Q: What does rev-vdW-DF2 give for HCHO on CH2CHCH2-precovered Ir(111) (2.9 CH2CHCH2/nm²) (slab area 1.03 × 10⁻¹⁴ cm² per cell)?
A: The net Bader charge of the adsorbate is -0.52 e, the ΔΦ_ads is 0.20 eV and the highest harmonic wavenumber of the adsorbate is 2914 cm⁻¹.

Q: What does rev-vdW-DF2 give for CH3CH2OH* on Mo(110) at an acac precoverage of 2.3 nm⁻² (1.75 nm² cell, acac: acetylacetonate) (remark: the layer has a lower arrangement that the search missed)?
A: The net Bader charge of the adsorbate is 0.00 e, the ΔΦ_ads is -0.30 eV and the highest harmonic wavenumber of the adsorbate is 3105 cm⁻¹.